Computed values

[HSE06 on r2SCAN geometries] InGaZnO4 in the amorphous phase, Ga atom (neighbours O at 1.83, 1.84, 1.89 and 1.94 Å; nearest metal Ga at 2.95 Å; 4.51 Å from the defect) at an O vacancy (charge +1; the missing O was bonded to 2 In and 1 Zn; nearest metals In at 1.9 Å, In at 2.2 Å, Zn at 2.5 Å, Ga at 3.4 Å and Ga at 3.6 Å) (remark: not checked against measurements; a learned potential made the glass; this method's Ga and In couplings were 30 to 70% too small in two measured radicals; the isotropic part lacks core polarization; this form is never the stable one in HSE06): isotropic ⁶⁹Ga hyperfine coupling = 44.7 MHz, principal ⁶⁹Ga hyperfine value (smallest in size) = 40.1 MHz, principal ⁶⁹Ga hyperfine value (middle in size) = 40.5 MHz, principal ⁶⁹Ga hyperfine value (largest in size) = 53.5 MHz
[r2SCAN-D4/SMD//B3LYP-D4] Si-C bond breaking in the Si(OH)2F-CH2SiH3 model cluster for SiC or SiCO (etchant: HF, solvent: water), microsolvated by 3 extra waters, 1 mol/L etchant, associative route, not the most favorable path found (remark: this method missed its lab check): Gibbs energy barrier at 25 °C (largest rise from the reactants or any minimum reached first) = 139.0 kJ/mol